DFT results

We ran r2SCAN+rVV10 on a full inhibitor layer of benzotriazole (bound by benzotriazole + OH* → C6H4N3* + H2O) on amorphous SiO2 with 4.1 OH per nm² (1.45 nm² cell, 2.1 molecules per nm²) (remark: one patch of a glass that a learned potential made; the full layer is unfavourable at 200 °C and 100 Pa; the slab has a lower form) and found that its mean length of the N-Si bonds to the surface is 1.79 Å, its mean Bader charge of a molecule's largest adsorbed fragment is -0.79 e and its change in the cell's dipole moment from the uninhibited surface (positive if its positive end points outward) is 0.54 e Å.